Formula; Symmetry; Case; Theory; Remark; Calculated energy gap [eV]
WRu2Ga; P4/mmm; -; r²SCAN; -; 0.00
LuAP; No. 74; -; r²SCAN; -; 5.18
RbCrF6; No. 148; (0001) biaxial strain, ε∥ = -3.6%, ε⊥ = 0; r²SCAN; -; 0.48
ScRbO2; No. 166; -; GW (G0W0@HSE06); -; 2.88
Ge3Si2C; I-4m2; -; HSE; doubtful; 0.21
TiVB4; No. 191; (2+2) SL; HSE; -; 0.00
NbRhSn; F-43m; +1.5% uniaxial strain along [111]; GW (G0W0@HSE06); -; 1.01
CsAuF5; No. 12; -; HSE; -; 0.00
Ba2CdH6; P-3m1; -; revTPSS; -; 1.85
TaNb3As2P2; No. 8; biaxial ε∥ = -1.2%, (001) plane; HSE03+SOC; -; 0.00
NbMo3Se2Te6; No. 156; -; HSE; -; 0.00
Ga2NAs; P3m1; +1.5% biaxial strain in the (11-20) plane, other dimensions held; GGA-PBEsol; -; 0.00
NiAuSn4; P4/mmm; -; HSE; -; 0.00
LiLu2TaO6; No. 14; in the LiLa2TaO6 lattice; DFT-LDA; -; 3.78
CuZrP2; P4/nmm; -; GGA-PBEsol; -; 0.00
Be4Se3O; No. 215; +1% strain applied along the [110] axis; HSE; -; 2.47